Calculated properties

| Compound | Space group | Functional | Result |
|---|---|---|---|
| Ge4TeSe3 | No. 31 | HSE06 | theoretical min. direct gap 0.94 eV; theoretical Eg (with SOC) 0.82 eV |
| AgHgSI | No. 19 | strained cells' stresses (r2SCAN) | P-wave modulus M as provided to AMSET 32 GPa |
| AuSbF6 | P-1 | r2SCAN | volume 16 Å³ per atom |
| Sr4Cu3Si | No. 187 | r2SCAN | middle principal plasma frequency normalised by the highest 1; solar absorptance of a flat surface 41 %; visible light transmission (VLT) at 10 nm film thickness 50 %; plasmonic quality factor −ε1/ε2 at 633 nm 0.79; spectral reflectance at 633 nm 58 %; reflectance difference between polarizations at 633 nm 7 points |